Calculated properties

RbI (space group Pm-3m), keeping the CsI lattice
functional: PBE
mean electron mass: 0.31 electron masses
experimental value: unstrained RbI (Fm-3m): electron mass 0.72 m_e (polaron mass, low temperature, cyclotron resonance)